According to optB88-vdW, ZrTaNb2 (P4/mmm, no. 123) has an E_form of 0.05 eV/atom. At the PET-OMat-S (machine-learned potential) level, Zr6Al2GaN3 (C2/m, no. 12) shows an E_form of -1.11 eV/atom. At the DFT (PBEsol) level, Fe12Pd3Pt (Im-3m, no. 229) shows an E_form of 0.06 eV/atom. According to r2SCAN+D4, ordered Rb0.2K0.8F (C2/m, no. 12) has an E_form of -2.93 eV/atom. At the DFT (PBEsol) level, ZrRuIn (Cmcm, no. 63) shows an E_form of -0.37 eV/atom. At the PET-OMat-S (machine-learned potential) level, La2RhCo3As4 (P-4m2) shows an E_form of -0.82 eV/atom. At the r2SCAN meta-GGA level, ZnTa2O6 (Imm2, no. 44) shows an E_form of -2.74 eV/atom. According to DFT (PBEsol), RhAsP (P21/c, no. 14) has an E_form of -0.66 eV/atom. At the BEEF-vdW level, La4Ni4Ge2AsP (Imm2, no. 44) (remark: doubtful: it includes the strain energy of another functional's geometry) shows an E_form of -0.92 eV/atom. According to HSE06 hybrid DFT, Ir4Ni5 (I4/mmm, no. 139) (remark: doubtful: it includes the strain energy of another functional's geometry) has an E_form of 0.15 eV/atom. At the r2SCAN+rVV10 level, La6Ni4N6SbP3 (Amm2, no. 38) (remark: doubtful: it includes the strain energy of another functional's geometry) shows an E_form of -1.29 eV/atom. According to SevenNet-0 (machine-learned potential), LuAgTe2 (P-421m, no. 113) has an E_form of -0.89 eV/atom. At the r2SCAN+SOC level, Cu2SnS2Se (Cmc21) shows an E_form of -0.40 eV/atom. According to r2SCAN+rVV10, PbSnSSe (Pm) has an E_form of -0.61 eV/atom. According to DFT (PBEsol), InGa4NAs4 (Cm, no. 8) has an E_form of -0.19 eV/atom. According to rev-vdW-DF2, a sheet of Ta2CSeTe (P3m1, no. 156) (1 layer thick) has an E_form of -0.62 eV/atom. At the DFT-LDA level, Sn2TiO4 (P42/mbc, no. 135) (remark: doubtful: it includes the strain energy of another functional's geometry) shows an E_form of -2.32 eV/atom. According to r2SCAN meta-GGA, h-ScRuSi has an E_form of -0.98 eV/atom. At the DFT (PBEsol) level, Ti2NbRu6Al3 (P-3m1, no. 164) shows an E_form of -0.71 eV/atom. According to RPA@r2SCAN, MoWCo4Ni2 (Cmmm, no. 65) has an E_form of 0.05 eV/atom. At the SevenNet-0 (machine-learned potential) level, Ru4IrNiAl4 (P4mm, no. 99) shows an E_form of -0.56 eV/atom. At the WC level, Mg3Bi2 (R-3c, no. 167) (remark: doubtful: it includes the strain energy of another functional's geometry) shows an E_form of -0.21 eV/atom. Measurements on Mg3Bi2 (P-3m1) find a formation enthalpy of -126.8 kJ/mol, or -0.2628 eV/atom. According to r2SCAN meta-GGA, Mg3Y3Au2Cu (P-62m) has an E_form of -0.58 eV/atom. At the WC level, Ta2WB2 (P4/mbm) (remark: doubtful: it includes the strain energy of another functional's geometry) shows an E_form of -0.70 eV/atom.